CrAlSe3 (P21/m)
functional: r2SCAN+rVV10
mean atomic volume: 23.5 Å³/atom

Pd₁₃Si₂ (P-1, no. 2), arsenic-on-silicon substitution, on 1 of 4 sublattice sites
functional: r2SCAN meta-GGA
energy of substitution: 0.91 eV

KLiCdO₂ (C2/m, no. 12)
functional: DFT (PBEsol)
static ε_r: 9.3

double perovskite Ca₂MgWO₆(010) slab, 11.1 Å thick
functional: HSE06 hybrid DFT
surface energy σ: 1.37 J/m²

Au₄Si, film, in (110) orientation,, t ≈ 8 Å, outermost Au atoms replaced with Cu
functional: r2SCAN meta-GGA
electron affinity: 4.73 eV

CoNi7Si2Ge2 (Pm), Al substituting for Si (next to 10 Ni), 1 in 4
functional: r2SCAN+rVV10
energy of substitution: 0.07 eV

MnZrO₃ (R3c, no. 161), neutral zirconium-on-manganese antisite, supercell of 40 atoms
functional: r2SCAN meta-GGA
average outward movement of the atoms coordinating the defect site: -0.016 Å
maximum host-atom displacement Δr_max: 0.057 Å

Na₁₂Np₄O₁₅N (Cmm2, no. 35)
functional: DFT (PBEsol)
lattice parameter a: 9.673 Å
cell length b: 13.19 Å
cell parameter along the c axis: 6.587 Å

Ni₈In₂P (P4/mmm, no. 123), selenium-on-phosphorus substitution, on 1 of 4 sublattice sites
functional: r2SCAN+rVV10+SOC
energy of substitution: 1.65 eV

A15 Nb3Sn (Pm-3n), Be substituting for Sn, 1 in 8
functional: HISS
density of electronic states g(E) within roughly 0.4 eV on either side of the Fermi level: 0.843 states/eV per atom

ordered In₀.₂₅Al₀.₇₅N (Pm, no. 6), neutral nitrogen vacancy (site 3 of 8), supercell of 32 atoms
functional: r2SCAN meta-GGA
total spin moment per cell: 1 Bohr magnetons
largest atomic spin magnetic moment: 0.088 Bohr magnetons

CaCoGa₄ (Pmma, no. 51), neutral gallium-on-calcium antisite, supercell of 24 atoms
functional: SG4
density of electronic states g(E) within roughly 0.4 eV on either side of the Fermi level: 0.389 states/eV per atom